Calculated properties

A substitutional Co impurity (Co_{C}) in C (Fd-3m, no. 227) (charge 0, spin 1/2, about C2v symmetry, nucleus: Co with 4 C at 1.73 to 1.75 Å, part of the defect and with the most spin) was studied in PBEsol on HSE06 geometries (remark: not checked against measurements), where its ⁵⁹Co nuclear quadrupole coupling constant equals -157 MHz.